Calculated properties

With a mean-field microkinetic model on RPBE//rev-vdW-DF2 (worse than guessing on published processes), we obtain for three-step thermal ALD of MoSi$_{2}$ (MoF$_{6}$ pulse, then SiHCl$_{3}$ pulse, then H$_{2}$ pulse) on Si-terminated hexagonal MoSi$_{2}$(10$\bar{1}$1) (doses: 10 Pa for 2 s then 100 Pa for 10 s then 100 Pa for 10 s, with 5 s purges) (remark: this model missed its lab check; saturation is unsure, as dense layers rebuild the surface; no growth of MoSi2; that may be false, as this functional puts deposition too far uphill) a net Mo growth per cycle (100 °C) of 0.00 atoms/nm², a net Si growth per cycle (100 °C) of -0.0083 atoms/nm², a net Mo growth per cycle (200 °C) of 0.00 atoms/nm², a net Si growth per cycle (200 °C) of 0.00 atoms/nm², a net Mo growth per cycle (300 °C) of 0.00 atoms/nm² and a net Si growth per cycle (300 °C) of 0.00 atoms/nm².